scalar-relativistic Hartree-Fock predicts that the Cr–Ni pair (neutral atoms, isolated) (lowest-energy electronic solution found, vs. two non-interacting atoms) (remark: not checked against measurements) has an interaction energy at a separation of 0.25 Å of 7348.2 eV, an interaction energy at a separation of 0.3 Å of 4728.3 eV, an interaction energy at a separation of 0.35 Å of 3215.0 eV, an interaction energy at a separation of 0.4 Å of 2284.8 eV, an interaction energy at a separation of 0.45 Å of 1607.9 eV and an interaction energy at a separation of 0.5 Å of 1120.3 eV. scalar-relativistic ωB97M-V predicts that the S–Mo pair (neutral atoms, isolated) (lowest-energy electronic solution found, vs. two non-interacting atoms) (remark: not checked against measurements) has an interaction energy at a separation of 0.5 Å of 1245.7 eV, an interaction energy at a separation of 0.6 Å of 716.8 eV, an interaction energy at a separation of 0.7 Å of 441.2 eV, an interaction energy at a separation of 0.8 Å of 279.1 eV, an interaction energy at a separation of 0.9 Å of 176.1 eV and an interaction energy at a separation of 1 Å of 109.8 eV. scalar-relativistic Hartree-Fock predicts that an isolated pair of neutral Ne and Zn atoms (lowest electronic state found, relative to the separate atoms) (remark: not checked against measurements) has an interaction energy at a separation of 1.6 Å of 3.714 eV, an interaction energy at a separation of 1.8 Å of 2.006 eV, an interaction energy at a separation of 2 Å of 1.180 eV, an interaction energy at a separation of 2.2 Å of 0.723 eV, an interaction energy at a separation of 2.4 Å of 0.449 eV and an interaction energy at a separation of 2.6 Å of 0.278 eV. scalar-relativistic r²SCAN predicts that the Mn–Te pair (neutral atoms, isolated) (lowest-energy electronic solution found, vs. two non-interacting atoms) (remark: not checked against measurements) has an interaction energy at a separation of 1.3 Å of 46.04 eV, an interaction energy at a separation of 1.4 Å of 29.98 eV, an interaction energy at a separation of 1.5 Å of 19.05 eV, an interaction energy at a separation of 1.6 Å of 11.40 eV, an interaction energy at a separation of 1.8 Å of 2.780 eV and an interaction energy at a separation of 2 Å of -0.990 eV. scalar-relativistic PBE0 predicts that an isolated pair of neutral Be and Xe atoms (lowest electronic state found, relative to the separate atoms) (remark: not checked against measurements) has an interaction energy at a separation of 0.125 Å of 9842.3 eV, an interaction energy at a separation of 0.15 Å of 7193.1 eV, an interaction energy at a separation of 0.2 Å of 4239.2 eV, an interaction energy at a separation of 0.25 Å of 2668.6 eV, an interaction energy at a separation of 0.3 Å of 1767.6 eV and an interaction energy at a separation of 0.35 Å of 1231.0 eV. scalar-relativistic PBE0 gives the Ge–Bi pair (neutral atoms, isolated) (lowest-energy electronic solution found, vs. two non-interacting atoms) (remark: not checked against measurements) an interaction energy at a separation of 0.35 Å of 9165.4 eV, an interaction energy at a separation of 0.4 Å of 6334.7 eV, an interaction energy at a separation of 0.45 Å of 4481.7 eV, an interaction energy at a separation of 0.5 Å of 3199.0 eV, an interaction energy at a separation of 0.6 Å of 1706.1 eV and an interaction energy at a separation of 0.7 Å of 983.2 eV. scalar-relativistic PBE0 predicts that the Ne–K pair (neutral atoms, isolated) (lowest-energy electronic solution found, vs. two non-interacting atoms) (remark: not checked against measurements) has an interaction energy at a separation of 0.125 Å of 9670.5 eV, an interaction energy at a separation of 0.15 Å of 7104.4 eV, an interaction energy at a separation of 0.2 Å of 4146.2 eV, an interaction energy at a separation of 0.25 Å of 2601.5 eV, an interaction energy at a separation of 0.3 Å of 1739.0 eV and an interaction energy at a separation of 0.35 Å of 1230.4 eV. scalar-relativistic ωB97M-V predicts that an isolated pair of neutral Mn and Ru atoms (lowest electronic state found, relative to the separate atoms) (remark: not checked against measurements) has an interaction energy at a separation of 2 Å of -0.458 eV. scalar-relativistic Hartree-Fock predicts that an isolated pair of neutral N and Lu atoms (lowest electronic state found, relative to the separate atoms) (remark: not checked against measurements) has an interaction energy at a separation of 0.2 Å of 7928.4 eV, an interaction energy at a separation of 0.25 Å of 4815.9 eV, an interaction energy at a separation of 0.3 Å of 3130.7 eV, an interaction energy at a separation of 0.35 Å of 2104.8 eV, an interaction energy at a separation of 0.4 Å of 1449.4 eV and an interaction energy at a separation of 0.45 Å of 1024.8 eV. scalar-relativistic r²SCAN gives an isolated pair of neutral Na and Ni atoms (lowest electronic state found, relative to the separate atoms) (remark: not checked against measurements) an interaction energy at a separation of 0.15 Å of 10416.8 eV, an interaction energy at a separation of 0.2 Å of 5932.3 eV, an interaction energy at a separation of 0.25 Å of 3755.0 eV, an interaction energy at a separation of 0.3 Å of 2511.2 eV, an interaction energy at a separation of 0.35 Å of 1684.7 eV and an interaction energy at a separation of 0.4 Å of 1159.9 eV. scalar-relativistic LDA predicts that the Ar–La pair (neutral atoms, isolated) (lowest-energy electronic solution found, vs. two non-interacting atoms) (remark: not checked against measurements) has an interaction energy at a separation of 0.25 Å of 10348.5 eV, an interaction energy at a separation of 0.3 Å of 6716.4 eV, an interaction energy at a separation of 0.35 Å of 4520.2 eV, an interaction energy at a separation of 0.4 Å of 3174.6 eV, an interaction energy at a separation of 0.45 Å of 2310.4 eV and an interaction energy at a separation of 0.5 Å of 1721.6 eV. scalar-relativistic Hartree-Fock gives the Be–Ir pair (neutral atoms, isolated) (lowest-energy electronic solution found, vs. two non-interacting atoms) (remark: not checked against measurements) an interaction energy at a separation of 0.45 Å of 673.3 eV, an interaction energy at a separation of 0.5 Å of 491.2 eV and an interaction energy at a separation of 0.6 Å of 276.2 eV.